| formula | case | functional | remark | log10 γ (reaction probability per gas-phase collision with the surface, no blocking by the layer, 300 °C) |
|---|---|---|---|---|
| *Mo(CH2CHCHCH2)3 → *Mo(CH2CHCHCH2)2(CH2CHCCH2) + *H on CH2CHCHCH2*-precovered Mo(110), 1.7 CH2CHCHCH2* nm⁻² | 1.75 nm² cell | harmonic transition-state theory on optB88-vdW//rev-vdW-DF2 | the same calculation in rev-vdW-DF2 missed its lab check on clean surfaces' barriers; any barrier to entering the layer is left out; may be too fast, as any rise to the separated fragments isn't counted | 0.0 |
| reaction Ir(C2H4)2(Cp)* → Ir(C2H4)(Cp)* + C2H4* on Ir(211) precovered with 1.6 (Cp) per nm² | 1.82 nm² cell | harmonic transition-state theory on rev-vdW-DF2 | this method missed its lab check on clean surfaces' barriers; may be too fast, as any rise to the separated fragments isn't counted | 0.0 |